First-principles data

Crystal & System & Method & Remark & Result \\
\hline
Ga vacancy near the interface of Al$_{2}$O$_{3}$ on In$_{0.5}$Ga$_{0.5}$As(001) with As surface termination & 2.4 Å into the In$_{0.5}$Ga$_{0.5}$As from interface 1, the upper As-terminated (001) face of In$_{0.5}$Ga$_{0.5}$As against Al$_{2}$O$_{3}$, site bonded to 4 As & HSE06 hybrid DFT & one site in one model; shallow levels aren't counted; the defect moves or rebonds away from this site; includes a wider rearrangement of the stack & lowest-energy charge state with the Fermi level at the In$_{0.5}$Ga$_{0.5}$As valence band edge 1 e; q(E$_{F}$ = E$_{CBM}$), In$_{0.5}$Ga$_{0.5}$As -1 e \\
Ni(CH$_{3}$)Cl* + H* → NiCl* + CH$_{4}$* on Al-terminated Ni$_{2}$Al$_{3}$(10$\bar{1}$1) & - & harmonic transition-state theory on rev-vdW-DF2 & this method missed its lab check on barriers; the saddle is only one stage's, and another may be higher; DFT didn't follow the whole path & log10 of the forward reaction rate per site in s⁻¹ at unit coverages and 200 °C 0.8; log10 of the forward reaction rate per site in s⁻¹ at unit coverages and 300 °C 2.9; log10 of the forward reaction rate per site in s⁻¹ at unit coverages and 400 °C 4.5; log10(k$_{rev}$/s⁻¹) at 300 °C, per site at unit coverages 2.2 \\